{"compound": "MgSc2HfN4", "space_group": "P2/m", "method": "HSE06 with spin–orbit coupling", "undoped electrical conductivity over relaxation time at 600 K [×10¹⁸ per Ω m s]": 0.0045, "undoped electrical conductivity over relaxation time at 900 K [×10¹⁸ per Ω m s]": 0.093}
{"compound": "CuScTe2", "space_group": "C2/m", "method": "HSE06 with spin–orbit coupling", "undoped σ/τ along the least conducting axis at 300 K [×10¹⁸ per Ω m s]": 0.00016, "undoped σ/τ along the least conducting axis at 600 K [×10¹⁸ per Ω m s]": 0.052, "undoped σ/τ along the least conducting axis at 900 K [×10¹⁸ per Ω m s]": 0.46}
{"compound": "Rh3Bi2S2", "space_group": "C2/m", "method": "r²SCAN with spin–orbit coupling", "remark": "The undoped crystal's own electrons and holes change the coefficient by 10 μV/K or more up to 10²¹ per cm³ at 300 K, up to 10²¹ at 600 K and up to 10²¹ at 900 K, and the second set's often at heavier doping and lower temperature too. Those values, of which some even have their sign reversed, hang on the overlap, and on giving electrons and holes the same relaxation time. r2SCAN can close a real gap", "conductivity-to-relaxation-time ratio (undoped, most conductive direction, 300 K) [×10¹⁸ per Ω m s]": 100, "conductivity-to-relaxation-time ratio (undoped, most conductive direction, 600 K) [×10¹⁸ per Ω m s]": 99, "conductivity-to-relaxation-time ratio (undoped, most conductive direction, 900 K) [×10¹⁸ per Ω m s]": 97, "electrical conductivity divided by relaxation time (undoped, second-best conducting axis, 300 K) [×10¹⁸ per Ω m s]": 90, "electrical conductivity divided by relaxation time (undoped, second-best conducting axis, 600 K) [×10¹⁸ per Ω m s]": 90, "electrical conductivity divided by relaxation time (undoped, second-best conducting axis, 900 K) [×10¹⁸ per Ω m s]": 88}
{"compound": "BiSbTe3", "space_group": "R3m", "method": "r²SCAN with spin–orbit coupling", "remark": "The undoped crystal's own electrons and holes change the coefficient by 10 μV/K or more up to 10¹⁹ per cm³ at 300 K, up to 10²⁰ at 600 K and up to 10²⁰ at 900 K, and the second set's often at heavier doping and lower temperature too. Those values hang on the gap, and on giving electrons and holes the same relaxation time. r2SCAN usually makes a gap too narrow. HSE06 gives these bands a gap of 0.07 eV", "σ_aa/τ at zero doping and T = 300 K [×10¹⁸ per Ω m s]": 1.2, "σ_aa/τ at zero doping and T = 600 K [×10¹⁸ per Ω m s]": 5.2, "σ_aa/τ at zero doping and T = 900 K [×10¹⁸ per Ω m s]": 11, "intrinsic σ/τ along c at 300 K [×10¹⁸ per Ω m s]": 0.37, "intrinsic σ/τ along c at 600 K [×10¹⁸ per Ω m s]": 1.6, "intrinsic σ/τ along c at 900 K [×10¹⁸ per Ω m s]": 3.5}
{"compound": "KNdPdO3", "space_group": "C2/m", "method": "r²SCAN with spin–orbit coupling", "remark": "The undoped crystal's own electrons and holes change the coefficient by 10 μV/K or more up to 10¹⁸ per cm³ at 600 K and up to 10²⁰ at 900 K, and the second set's often at heavier doping and lower temperature too. Those values, of which some even have their sign reversed, hang on the gap, and on giving electrons and holes the same relaxation time. r2SCAN usually makes a gap too narrow. In the DFT code and without spin-orbit coupling, HSE06 gives these bands a gap of 2.35 eV", "undoped electrical conductivity over relaxation time at 600 K [×10¹⁸ per Ω m s]": 0.0092, "undoped electrical conductivity over relaxation time at 900 K [×10¹⁸ per Ω m s]": 0.23}
{"compound": "Ba2Zn2P2O", "space_group": "C2/m", "method": "r²SCAN with spin–orbit coupling", "remark": "The undoped crystal's own electrons and holes change the coefficient by 10 μV/K or more up to 10¹⁸ per cm³ at 900 K, and the second set's often at heavier doping and lower temperature too. Those values hang on the gap, and on giving electrons and holes the same relaxation time. r2SCAN usually makes a gap too narrow. HSE06 gives these bands a gap of 1.61 eV", "conductivity-to-relaxation-time ratio (undoped, most conductive direction, 600 K) [×10¹⁸ per Ω m s]": 0.00012, "conductivity-to-relaxation-time ratio (undoped, most conductive direction, 900 K) [×10¹⁸ per Ω m s]": 0.012, "electrical conductivity divided by relaxation time (undoped, second-best conducting axis, 600 K) [×10¹⁸ per Ω m s]": 3.5e-05, "electrical conductivity divided by relaxation time (undoped, second-best conducting axis, 900 K) [×10¹⁸ per Ω m s]": 0.0031, "undoped σ/τ along the least conducting axis at 600 K [×10¹⁸ per Ω m s]": 2.5e-05, "undoped σ/τ along the least conducting axis at 900 K [×10¹⁸ per Ω m s]": 0.0021}
{"compound": "BaSrSn", "space_group": "Pnma", "method": "HSE06 with spin–orbit coupling", "intrinsic σ/τ along c at 300 K [×10¹⁸ per Ω m s]": 0.0022, "intrinsic σ/τ along c at 600 K [×10¹⁸ per Ω m s]": 0.17, "intrinsic σ/τ along c at 900 K [×10¹⁸ per Ω m s]": 0.90}
{"compound": "hafnium silicon selenide", "space_group": "P4/nmm", "method": "r²SCAN with spin–orbit coupling", "remark": "The undoped crystal's own electrons and holes change the coefficient by 10 μV/K or more up to 10²¹ per cm³ at 300 K, up to 10²¹ at 600 K and up to 10²¹ at 900 K, and the second set's often at heavier doping and lower temperature too. Those values, of which some even have their sign reversed, hang on the overlap, and on giving electrons and holes the same relaxation time. r2SCAN can close a real gap. HSE06 gives these bands no gap", "σ_aa/τ at zero doping and T = 300 K [×10¹⁸ per Ω m s]": 330, "σ_aa/τ at zero doping and T = 600 K [×10¹⁸ per Ω m s]": 330, "σ_aa/τ at zero doping and T = 900 K [×10¹⁸ per Ω m s]": 330, "intrinsic σ/τ along c at 300 K [×10¹⁸ per Ω m s]": 27, "intrinsic σ/τ along c at 600 K [×10¹⁸ per Ω m s]": 28, "intrinsic σ/τ along c at 900 K [×10¹⁸ per Ω m s]": 30}
{"compound": "Ba2InSbSe5", "space_group": "Cmc2_1", "method": "r²SCAN with spin–orbit coupling", "remark": "The undoped crystal's own electrons and holes change the coefficient by 10 μV/K or more up to 10¹⁸ per cm³ at 900 K, and the second set's often at heavier doping and lower temperature too. Those values hang on the gap, and on giving electrons and holes the same relaxation time. r2SCAN usually makes a gap too narrow. HSE06 gives these bands a gap of 1.45 eV", "σ_aa/τ at zero doping and T = 600 K [×10¹⁸ per Ω m s]": 0.00017, "σ_aa/τ at zero doping and T = 900 K [×10¹⁸ per Ω m s]": 0.014, "intrinsic b-axis conductivity per unit relaxation time (σ_b/τ) at T = 600 K [×10¹⁸ per Ω m s]": 2.7e-05, "intrinsic b-axis conductivity per unit relaxation time (σ_b/τ) at T = 900 K [×10¹⁸ per Ω m s]": 0.0013, "intrinsic σ/τ along c at 600 K [×10¹⁸ per Ω m s]": 8.1e-05, "intrinsic σ/τ along c at 900 K [×10¹⁸ per Ω m s]": 0.0051}
{"compound": "stannite copper cadmium tin sulphide", "method": "HSE06 with spin–orbit coupling", "undoped electrical conductivity over relaxation time at 600 K [×10¹⁸ per Ω m s]": 0.00013, "undoped electrical conductivity over relaxation time at 900 K [×10¹⁸ per Ω m s]": 0.0081}
{"compound": "Zn3In2Te6", "space_group": "R3", "method": "HSE06 with spin–orbit coupling", "σ_aa/τ at zero doping and T = 900 K [×10¹⁸ per Ω m s]": 0.0019, "intrinsic σ/τ along c at 900 K [×10¹⁸ per Ω m s]": 0.0012}
{"compound": "AlSiP", "space_group": "R3m", "method": "HSE06 with spin–orbit coupling", "undoped electrical conductivity over relaxation time at 900 K [×10¹⁸ per Ω m s]": 0.00032}